| Crystal | Symmetry | Case | Theory | Remark | Result |
|---|---|---|---|---|---|
| 4H-carborundum | - | substitutional Ca impurity at the Si site, in its lowest form at each charge | DFT (r2SCAN) | the spin is unsure; not checked against measurements | lowest principal value of the elastic dipole (positive if it expands the crystal) (charge 0) 16.0 eV; middle principal value of the elastic dipole (positive if it expands the crystal) (charge 0) 20.6 eV; highest principal value of the elastic dipole (positive if it expands the crystal) (charge 0) 20.6 eV |
| w-aluminium nitride | - | H interstitial adjacent to a substitutional Ge impurity at the Al site, in its lowest form at each charge | DFT (r2SCAN) | not checked against measurements | lowest principal value of the elastic dipole (positive if it expands the crystal) (charge 0) 2.7 eV; middle principal value of the elastic dipole (positive if it expands the crystal) (charge 0) 3.2 eV; highest principal value of the elastic dipole (positive if it expands the crystal) (charge 0) 8.9 eV |
| monoclinic hafnium dioxide | - | substitutional Ni impurity at the Hf site, in its lowest form at each charge | DD-r2SCAN | the spin is unsure; the supercell may bias an open shell's anisotropy; not checked against measurements | lowest principal value of the elastic dipole (positive if it expands the crystal) (charge 0) -10.5 eV; middle principal value of the elastic dipole (positive if it expands the crystal) (charge 0) -1.9 eV; highest principal value of the elastic dipole (positive if it expands the crystal) (charge 0) 3.4 eV |
| wurtzite GaN | P63mc | Re on Ga's site, in its lowest form at each charge | hybrid DFT (HSE06) | not checked against measurements | lowest principal value of the elastic dipole (positive if it expands the crystal) (charge +1, Fermi level at the valence band top) 1.2 eV; middle principal value of the elastic dipole (positive if it expands the crystal) (charge +1, Fermi level at the valence band top) 6.5 eV; highest principal value of the elastic dipole (positive if it expands the crystal) (charge +1, Fermi level at the valence band top) 7.9 eV |
| sapphire (aluminium oxide) | - | vacancy on the O sublattice adjacent to a substitutional C impurity at the Al site, in its lowest form at each charge | DD-r2SCAN | not checked against measurements | lowest principal value of the elastic dipole (positive if it expands the crystal) (charge +1, Fermi level at the valence band top) -6.6 eV; middle principal value of the elastic dipole (positive if it expands the crystal) (charge +1, Fermi level at the valence band top) -3.6 eV; highest principal value of the elastic dipole (positive if it expands the crystal) (charge +1, Fermi level at the valence band top) 14.7 eV |
| InGaZnO4 (indium gallium zinc oxide) | No. 10 | substitutional N impurity at the O site adjacent to a substitutional F impurity at the O site, with its cations ordered, in its lowest form at each charge | DFT (r2SCAN) | the pair may not be bound; the supercell may bias an open shell's anisotropy; not checked against measurements | lowest principal value of the elastic dipole (positive if it expands the crystal) (charge +3, Fermi level at the valence band top) 9.6 eV; middle principal value of the elastic dipole (positive if it expands the crystal) (charge +3, Fermi level at the valence band top) 15.6 eV; highest principal value of the elastic dipole (positive if it expands the crystal) (charge +3, Fermi level at the valence band top) 30.6 eV |
| B1 magnesium monoxide | - | H interstitial adjacent to a substitutional N impurity at the O site, in its lowest form at each charge | DFT (r2SCAN) | the pair may not be bound; not checked against measurements | lowest principal value of the elastic dipole (positive if it expands the crystal) (charge -2, Fermi level at the valence band top) 16.2 eV; middle principal value of the elastic dipole (positive if it expands the crystal) (charge -2, Fermi level at the valence band top) 18.4 eV; highest principal value of the elastic dipole (positive if it expands the crystal) (charge -2, Fermi level at the valence band top) 19.5 eV |
| monoclinic zirconium oxide | No. 14 | vacancy on the Zr sublattice adjacent to a substitutional Ti impurity at the Zr site, in the lowest form on its migration path | hybrid DFT (HSE06) | a rival form or path lies close; not checked against measurements | lowest principal value of the elastic dipole (positive if it expands the crystal) (charge -4, Fermi level at the valence band top) -2.5 eV; middle principal value of the elastic dipole (positive if it expands the crystal) (charge -4, Fermi level at the valence band top) 2.3 eV; highest principal value of the elastic dipole (positive if it expands the crystal) (charge -4, Fermi level at the valence band top) 19.2 eV |